First-principles data

Crystal	Space group	System	Theory	Remark	Result	measured
Nb6CS7	P1	middle pair	GGA-PBEsol	doubtful	binding energy E_b of the defect pair (negative for attraction) 0.017 eV	-
MgLaPdSi2	I-4m2	-	r²SCAN	-	a-axis lattice constant 4.224 angstrom; c lattice constant 10.84 angstrom	-
(10-10) InSbTe2 surface	R-3m, No. 166	film 7.7 angstroms in thickness	HSE06	-	calculated band gap 0.59 eV	-
NiPdZn10	Imm2, No. 44	-	SevenNet-l3i5 (machine-learned potential)	-	B_0 100 GPa	-
LaNi4Cu	F-43m	-	HSE06	-	density of electronic states g(E) within roughly 0.4 eV on either side of the Fermi level 0.563 states/eV per atom	-
Cd2HgSe3	Cm, No. 8	neutral point defect Se_{i}, supercell size: 30 atoms	r²SCAN	-	max. displacement of host atoms 1.228 angstrom	-
Ag2HgSnS2Te2	C2, No. 5	point defect P_{S}, 1-in-8 replacement	r²SCAN	-	a-axis lattice constant 13.83 angstrom; length of lattice vector b 6.048 angstrom; c lattice constant 6.074 angstrom; average distance from the dopant site to its 4 nearest neighbors 2.447 angstrom; change in cell volume per atom -0.307 %	-
MoPt4Ni3	C2/m, No. 12	neutral point defect V_{Ni} (next to 4 Mo and 8 Pt), 32-atom supercell, referenced to the pure elements	vdW-DF2	doubtful: it includes the strain energy of another functional's geometry	energy of formation 0.24 eV	-
GeSi8C	R3m	-	mBEEF	-	density of electronic states g(E) within roughly 0.2 eV on either side of the Fermi level 0.034 states/eV per atom	-
(11-20) wurtzite MgS surface	P63mc, No. 186	film 6.0 angstroms in thickness	GW (G₀W₀@r2SCAN)	-	calculated minimum direct band gap 5.857 eV	-
CaZn2Sb2	Amm2, No. 38	point defect P_{Sb} (8-fold site), 1-in-12 replacement	SevenNet-0 (machine-learned potential)	-	energy of substitution -0.32 eV	-
Pb7SeTe6	I4/mmm, No. 139	neutral point defect V_{Te} (site 3 of 3), 28-atom supercell, referenced to the pure elements	r²SCAN	-	energy of formation 1.91 eV	-
TaIr3	R-3m, No. 166	-	optB88-vdW	-	density of electronic states g(E) within roughly 0.4 eV on either side of the Fermi level 0.410 states/eV per atom	-
ThRuSi3	I4mm, No. 107	point defect As_{Si} (4-fold site), 1-in-15 replacement	r2SCAN+D3(BJ)-ATM	-	density of electronic states g(E) within roughly 0.4 eV on either side of the Fermi level 0.356 states/eV per atom	-
Hf2As	P-62m	(10-10) surface, 12.5 Å film	TASK	-	work function 3.59 eV	-
(0001) Au surface	R-3m, No. 166	film 14.3 angstroms in thickness	HSE06	doubtful: it includes the strain energy of another functional's geometry	surface energy γ 0.79 J m⁻²	Au (fcc, Fm-3m): mean surface energy 1.4 J/m² (solid surface tension)
(110) tetragonal GeP surface	-	film 5.0 angstroms in thickness	HISS	doubtful: it includes the strain energy of another functional's geometry	surface energy γ 0.50 J m⁻²	-
Ra2SrPo3	P-3m1, No. 164	-	PET-MAD-S 1.6 (machine-learned potential)	-	Hill-averaged shear modulus G_H 18.87 GPa; polycrystalline Young's modulus (Hill) 46.95 GPa; single-crystal elastic constant C11 54.41 GPa; single-crystal elastic constant C12 16.41 GPa; single-crystal elastic constant C13 21.73 GPa; single-crystal elastic constant C33 46.87 GPa	-
(100) Ag7Al surface	I4/mmm, No. 139	film 10.1 angstroms in thickness	HSE06	-	calculated band gap 0.00 eV	-
ZrNbRuC	P-6m2	W substituting for Nb, 1 in 8	HSE06	-	density of electronic states g(E) within roughly 0.4 eV on either side of the Fermi level 0.499 states/eV per atom	-
Ag14InSn	P4/mmm	neutral Ag vacancy (site 1 of 5), 32-atom cell, from the pure elements	PET-OMat-S (machine-learned potential)	-	energy of formation 0.78 eV	-
Nb2VWC3	R3m, No. 160	neutral point defect v_{C} (site 3 of 3), supercell size: 28 atoms	GGA-PBEsol	-	density of electronic states g(E) within roughly 0.4 eV on either side of the Fermi level 0.596 states/eV per atom	-
(11-20) RbScTe2 surface	P63/mmc, No. 194	film 6.4 angstroms in thickness	GGA-PBEsol	-	CBM depth below vacuum 3.26 eV	-
Ti2W10AlCu3	Fmm2, No. 42	-	HSE06	-	average volume per atom 15.0 A^3/atom	-
CdO	Pm-3n, No. 223	neutral point defect V_{Cd}, supercell size: 24 atoms	TASK	-	total spin moment m_s of the cell 2 Bohr magnetons; maximum local spin moment 0.289 Bohr magnetons	-
BaCoSi2	Pmmn, No. 59	-	LDA	doubtful: it includes the strain energy of another functional's geometry	E_form -0.61 eV atom⁻¹	-
ScPd6PbGe	P-6, No. 174	-	r²SCAN	-	E_form -0.50 eV atom⁻¹	-
Pd7InBi2Te2	I4/mmm, No. 139	neutral point defect V_{Pd} (10-fold site), 24-atom supercell, referenced to the pure elements	GGA-PBEsol	-	energy of formation 1.16 eV	-
NbAuAl2	P4/mmm, No. 123	neutral point defect V_{Al}, 32-atom supercell, referenced to the pure elements	r²SCAN	-	energy of formation 2.18 eV	-
CrFeAs	P-62m, No. 189	point defect Nb_{Cr}, 1-in-9 replacement	GGA-PBEsol	not the ground state	density of electronic states g(E) within roughly 0.4 eV on either side of the Fermi level 1.015 states/eV per atom; spin polarisation near the Fermi level 19.57 %; total spin moment m_s of the cell 14.03 Bohr magnetons; maximum local spin moment 1.978 Bohr magnetons	-
NbPd6Au2	Immm, No. 71	-	GGA-PBEsol	-	average volume per atom 15.3 A^3/atom	-
(100) SrTaIr2Al surface	I-4m2, No. 119	film 4.2 angstroms in thickness	vdW-DF-cx	doubtful: it includes the strain energy of another functional's geometry	surface energy γ 1.89 J m⁻²	-